LO phonon: theory against experiment

B1 RbF: calculated: revPBE 236 cm⁻¹; PBE 252 cm⁻¹; HSE06 263 cm⁻¹; LDA 286 cm⁻¹; RPBE 234 cm⁻¹; HSEsol 274 cm⁻¹; PBE+D3 263 cm⁻¹; PBE0 263 cm⁻¹ | experiment: 286 cm⁻¹ (infrared reflectivity oscillator fit); 289 cm⁻¹ (rock salt)
rock-salt KCl (Fm-3m): calculated: PBEsol 205 cm⁻¹; HSEsol 210 cm⁻¹; r2SCAN 211 cm⁻¹; LDA 222 cm⁻¹; PBE0 203 cm⁻¹; BLYP 190 cm⁻¹; HSE06 203 cm⁻¹; PBE 197 cm⁻¹ | experiment: 214 cm⁻¹ (infrared reflectivity oscillator fit)
cubic CdTe: calculated: revPBE+D3 167 cm⁻¹; HSE06+D3 175 cm⁻¹; PBEsol 162 cm⁻¹; r2SCAN 162 cm⁻¹; LDA 167 cm⁻¹; PBE0 164 cm⁻¹; HSE06 163 cm⁻¹; PBE 154 cm⁻¹ | experiment: 170 cm⁻¹ (zincblende, 300 K); 171 cm⁻¹ (sphalerite); 169 cm⁻¹ (cubic, 298 K, Raman scattering); 169.1 cm⁻¹
rock-salt CaS: calculated: HSE06 349 cm⁻¹; PBEsol 344 cm⁻¹; PBE0 351 cm⁻¹; r2SCAN 349 cm⁻¹; r2SCANh 354 cm⁻¹; PBE 335 cm⁻¹; LDA 353 cm⁻¹; PBE+D3 350 cm⁻¹ | experiment: 342 cm⁻¹
alpha-CsCl (Pm-3m): calculated: LDA 169 cm⁻¹; PBE 143 cm⁻¹; HSE06 149 cm⁻¹; PBE0 150 cm⁻¹; r2SCANh 158 cm⁻¹; PBEsol 156 cm⁻¹; r2SCAN+D4 159 cm⁻¹; BLYP 134 cm⁻¹ | experiment: 165 cm⁻¹ (CsCl type, infrared reflectivity oscillator fit); 164 cm⁻¹; 161 cm⁻¹ (CsCl type); 160 cm⁻¹ (CsCl type)
zinc-blende BP (F-43m): calculated: r2SCAN+D4 832 cm⁻¹; r2SCAN 821 cm⁻¹; HSEsol 855 cm⁻¹; PBEsol 817 cm⁻¹; HSE06 847 cm⁻¹; LDA 829 cm⁻¹; PBE0 851 cm⁻¹; PBE 805 cm⁻¹ | experiment: 829 cm⁻¹ (zincblende); 103.4 meV, or 834 cm⁻¹ (zincblende, 300 K, Raman)
zinc-blende ZnSe (F-43m): calculated: PBEsol 246 cm⁻¹; LDA 253 cm⁻¹; HSEsol 256 cm⁻¹; HSE06 250 cm⁻¹; r2SCAN 248 cm⁻¹; r2SCAN+D3 253 cm⁻¹; PBE+D3 247 cm⁻¹; PBE0 251 cm⁻¹ | experiment: 251 cm⁻¹ (zincblende); 253 cm⁻¹ (Raman scattering)
zinc-blende ZnS: calculated: HSE06 345 cm⁻¹; LDA 348 cm⁻¹; PBEsol 339 cm⁻¹; PBE0 347 cm⁻¹; PBE 327 cm⁻¹; r2SCAN 342 cm⁻¹; r2SCAN+D4 346 cm⁻¹; B3LYP 334 cm⁻¹ | experiment: 350 cm⁻¹ (zincblende, 298 K, Raman scattering); 352 cm⁻¹ (β); 351 cm⁻¹ (zincblende, Raman)
AlSb (F-43m): calculated: HSEsol 343 cm⁻¹; HSE06 339 cm⁻¹; PBE 321 cm⁻¹; r2SCAN 334 cm⁻¹; PBE0 341 cm⁻¹; LDA 333 cm⁻¹; B3LYP 329 cm⁻¹; PBEsol 328 cm⁻¹ | experiment: 340 cm⁻¹ (300 K)
rock-salt NiO: calculated: LDA 413 cm⁻¹; revPBE 418 cm⁻¹; BLYP 403 cm⁻¹; HSE06 590 cm⁻¹; PBE0 593 cm⁻¹; PBEsol 426 cm⁻¹; PBE+U 550 cm⁻¹; PBE 422 cm⁻¹ | experiment: 577 cm⁻¹ (298 K, neutron scattering); 580 cm⁻¹
CdO (Fm-3m): calculated: HSEsol 484 cm⁻¹; r2SCAN+D3 464 cm⁻¹; HSE06 471 cm⁻¹; B3LYP 451 cm⁻¹; PBE0 474 cm⁻¹; HSE06+D3 490 cm⁻¹; r2SCANh 475 cm⁻¹; r2SCAN+D4 461 cm⁻¹ | experiment: 527 cm⁻¹ (cubic)
rock-salt SnTe (Fm-3m): calculated: BLYP 97.7 cm⁻¹; HSE06 116 cm⁻¹; HSEsol 114 cm⁻¹ | experiment: 17.2 meV, or 139 cm⁻¹ (rock salt, 4 K); 17 meV, or 137 cm⁻¹ (rock salt, 300 K)
AlN (F-43m): calculated: HSE06 917 cm⁻¹; r2SCAN0 942 cm⁻¹; PBE 869 cm⁻¹; BLYP 866 cm⁻¹; r2SCAN 909 cm⁻¹; PBEsol 881 cm⁻¹; PBE0 918 cm⁻¹; LDA 902 cm⁻¹ | experiment: 902 cm⁻¹ (zincblende); 897 cm⁻¹ (zincblende)
rock-salt NaF: calculated: LDA 428 cm⁻¹; r2SCAN 420 cm⁻¹; PBE 389 cm⁻¹; BLYP 388 cm⁻¹; r2SCAN+rVV10 428 cm⁻¹; HSE06 410 cm⁻¹; RPBE 371 cm⁻¹; PBE0 410 cm⁻¹ | experiment: 418 cm⁻¹ (cubic); 422 cm⁻¹ (single crystal); 420 cm⁻¹ (rock salt); 414 cm⁻¹ (infrared reflectivity oscillator fit)
rock-salt YbS (Fm-3m): calculated: B3LYP 260 cm⁻¹; PBE0 269 cm⁻¹; r2SCAN0 277 cm⁻¹; HSE06 266 cm⁻¹; HSEsol 270 cm⁻¹; HSE06+D3 280 cm⁻¹ | experiment: 272 cm⁻¹ (IR); 276 cm⁻¹ (77 K, IR)
rock-salt RbBr (Fm-3m): calculated: LDA 132 cm⁻¹; RPBE 107 cm⁻¹; PBEsol 122 cm⁻¹; PBE0 120 cm⁻¹; HSE06 120 cm⁻¹; r2SCAN+D4 126 cm⁻¹; r2SCAN 124 cm⁻¹; PBE 116 cm⁻¹ | experiment: 127 cm⁻¹ (infrared reflectivity oscillator fit)